Simulation summary

crystal, symmetry, system, method, remark, result
ordered W0.75Mo0.25N, Pmn21, -, MS-B86bl, -, density of states within about 0.4 eV of the Fermi energy 0.520 states/eV per atom
2H-MoTe2, P63/mmc, "Mn substituting for Mo, 1 in 8", PET-OMat-S (machine-learned potential), doubtful: it includes the strain energy of another functional's geometry, energy of substitution 0.87 eV
(1 0 1) ScNiAlN surface, P4/nmm, 9.4 Å film, BEEF-vdW, -, theoretical band gap 0.00 eV
Sr3Ni4Cu4, I-42m, "Co_Cu defect, 1 in 12", r2SCAN meta-GGA, -, density of states within about 0.4 eV of the Fermi energy 0.474 states/eV per atom; spin polarization near E_F -21.42 %; total magnetization of the cell 2.821 Bohr magnetons; largest single-site spin moment (m_max) 2.058 Bohr magnetons